| Formula | Symmetry | System | Functional | Remark | Defect formation energy [eV] |
|---|---|---|---|---|---|
| Ni4PtCo2Fe | #47 | neutral Ni-site vacancy (next to 4 Co, 4 Fe and 4 Ni), supercell size: 32 atoms, reference: pure elements | optB86b-vdW | doubtful: it includes the strain energy of another functional's geometry | 2.1 |
| distorted-rutile NbO2 | #88 | neutral O-site vacancy (site 4 of 4), 48-atom supercell, Nb-rich conditions | GGA-PBEsol | - | 1.9 |
| PbRb2Te2 | #72 | neutral Pb-site vacancy, supercell size: 30 atoms, reference: pure elements | SCAN+rVV10 | doubtful: it includes the strain energy of another functional's geometry | 1.0 |
| HfGeO4 | C2/c | neutral Ge-on-Hf antisite, 24-atom cell, from the pure elements | GGA-PBEsol | doubtful: it relaxed to a cell whose proportions differ from the given one's by over 8% | 7.8 |
| Al7Cu5Zr | #5 | neutral Zr on the Al site (next to 9 Al, 4 Cu and 1 Zr), supercell size: 26 atoms, reference: pure elements | vdW-DF-cx | doubtful: it includes the strain energy of another functional's geometry | 0.7 |
| CeNaSe2 | #166 | neutral Ce-site vacancy, supercell size: 28 atoms, reference: pure elements | PET-OMat-S+D3(BJ) (machine-learned potential) | - | 4.0 |
| VLi3OF5 | #1 | neutral Li-site vacancy (site 2 of 3), supercell size: 30 atoms, reference: pure elements | r²SCAN | - | 4.1 |
| MoZrPdSe6 | #8 | neutral Se-site vacancy (site 5 of 6), supercell size: 27 atoms, reference: pure elements | rVV10 | - | 1.7 |
| Pd3NaSi2 | #44 | neutral Na-site vacancy (site 1 of 2), supercell size: 36 atoms, reference: pure elements | SevenNet-l3i5 (machine-learned potential) | - | 1.5 |
| Zn3CoMg2 | #166 | neutral Co-site vacancy, supercell size: 24 atoms, reference: pure elements | GGA-PBEsol | - | 1.3 |
| α-OsP4 | P21/c | neutral Li interstitial, 30-atom cell, P-rich | optB86b-vdW | doubtful: it includes the strain energy of another functional's geometry | 1.2 |
| Cd2SSe | R3m | neutral Se vacancy (site 1 of 4), 48-atom cell, from the pure elements | r²SCAN | - | 2.9 |
| W4MoS10 | R3m | neutral S vacancy (site 6 of 10), 45-atom cell, from the pure elements | optB88-vdW | doubtful: it includes the strain energy of another functional's geometry | 3.1 |
| Ti2Ba2O5 | #123 | neutral Ti-site vacancy, supercell size: 36 atoms, reference: pure elements | GGA-PBEsol | - | 3.3 |
| CsAuCdSe2 | C2/m | neutral Cs vacancy, 30-atom cell, from the pure elements | PET-MAD-S 1.6 (machine-learned potential) | - | 3.1 |
| Nb2CSe2 | #164 | neutral Nb-site vacancy, supercell size: 35 atoms, reference: pure elements | r2SCAN+SOC | doubtful: it includes the strain energy of another functional's geometry | 5.5 |
| Rb2UO4 | I4/mmm | neutral Rb interstitial, 35-atom cell, from the pure elements | GGA-PBEsol | - | 0.7 |
| Sn2BaO3 | #52 | neutral Sn-site vacancy, supercell size: 24 atoms, reference: pure elements | LDA | doubtful: it includes the strain energy of another functional's geometry | 3.0 |
| GaFe7 | #139 | neutral Ga-site vacancy, 32-atom supercell, Ga-rich conditions | r²SCAN | - | 2.8 |
| RbCsHCl | #160 | neutral H-site vacancy, supercell size: 28 atoms, reference: pure elements | MACE-MPA-0+D3(BJ) (machine-learned potential) | - | 1.1 |
| GaIn2N3 | #146 | neutral Ga-site vacancy (site 2 of 2), supercell size: 24 atoms, reference: pure elements | vdW-DF-cx | doubtful: it includes the strain energy of another functional's geometry | 7.6 |
| PdBaSb2 | #11 | neutral B in an interstitial position, supercell size: 32 atoms, reference: pure elements | optB88-vdW | - | 2.7 |
| CoIrZr2 | #166 | neutral Zr-site vacancy, supercell size: 32 atoms, reference: pure elements | GGA-PBEsol | - | 2.6 |
| BaPt2Au3 | P6/mmm | neutral Ba vacancy, 36-atom cell, from the pure elements | PET-OMAD-S (machine-learned potential) | - | 4.3 |
| Pt5SiBi | #123 | neutral Pt on the Bi site, supercell size: 28 atoms, reference: pure elements | rMS-RPBEl | doubtful: it includes the strain energy of another functional's geometry | 0.3 |
| Mo2VNb | #225 | neutral Nb-site vacancy, supercell size: 32 atoms, reference: pure elements | HSE06 | doubtful: it includes the strain energy of another functional's geometry | 4.0 |
| WMo3Se6Te2 | Imm2 | neutral O interstitial, 24-atom cell, from the pure elements | GGA-PBEsol | doubtful: it includes the strain energy of another functional's geometry | 0.9 |
| Sc4Ga3Si | Pmm2 | neutral Sc vacancy (next to 3 Ga and 4 Si), 32-atom cell, from the pure elements | mBEEF | doubtful: it includes the strain energy of another functional's geometry | 3.4 |
| Sc3Se | #1 | neutral C in an interstitial position, 32-atom supercell, Sc-rich conditions | HSE06 | doubtful: it includes the strain energy of another functional's geometry | -0.6 |
| Sn2Zn2NaK3 | #6 | neutral Zn on the Na site, supercell size: 32 atoms, reference: pure elements | r2SCAN+D3(BJ)-ATM | doubtful | 1.2 |
| Zr7In | Fm-3m | neutral In vacancy, 32-atom cell, In-rich | SOGGA11 | doubtful: it includes the strain energy of another functional's geometry | 2.7 |
| La6SnSb | P4/mmm | neutral Sn vacancy, 32-atom cell, from the pure elements | GGA-PBEsol | - | 3.6 |